Calculated properties

HSE06 hybrid DFT gives Ga₂Pd₂ScLa(101̄0) (P3̄m1, #164) (3.8 Å thick layer) (remark: doubtful) a density of states N(E) averaged over approximately EF ± 0.2 eV of 0.884 states/eV per atom. BEEF-vdW predicts that ZnCo₂Ge (P4/mmm, #123) has a computed energy gap of 0.00 eV. r2SCAN meta-GGA gives a 2D sheet of Sn₄TiS₅Se₅ a computed max. energy gap near EF of 0.526 eV and a computed energy gap between occupied and unoccupied states of 0.526 eV. DFT (PBEsol) predicts that NbTaSrBa₃O₉ (P3m1, #156) (remark: doubtful: two programs disagree under PBEsol) has a conduction-band effective mass of 0.75 mₑ. r2SCAN meta-GGA predicts that a neutral manganese-on-magnesium antisite in MnMgLi₂F₆ (R3, #146) (periodic cell with 40 atoms) has a net spin magnetisation per cell of 25 Bohr magnetons and a largest atomic spin magnetic moment of 4.393 Bohr magnetons. r2SCAN meta-GGA predicts that Ta₂Zr₂Mg₅ (Immm, #71) has a bulk elastic modulus of 67 GPa. DFT (PBEsol) predicts that Sn substituting for Si in WTi2C2Si (P63/mmc) (1 in 8) has a density of states N(E) averaged over approximately EF ± 0.4 eV of 0.472 states/eV per atom. SOGGA predicts that a neutral missing hafnium atom in Zr₆HfSc (Amm2, #38) (32-atom cell, chemical potentials of the pure elements) (remark: doubtful: it includes the strain energy of another functional's geometry) has an E_form of 2.78 eV. r2SCAN meta-GGA gives Cu₉Ag(110) (Pmmm, #47) (4.2 Å thick layer) a computed energy gap of 0.00 eV. HSE06 hybrid DFT predicts that a barium-for-potassium substitution in NbHfK₂O₆ (Fm3̄m, #225) (1/8 substitution) has a ΔE_sub of -5.48 eV. DFT (PBEsol) predicts that Cs2PdS2 (Cmc21) (remark: without LO-TO splitting) has a highest phonon wavenumber at q = 0 (without LO–TO splitting) of 320 1/cm. HSE06 hybrid DFT gives ordered Hf₀.₅Ti₀.₅Ag (Cmm2, #35) a density of states N(E) averaged over approximately EF ± 0.4 eV of 0.442 states/eV per atom.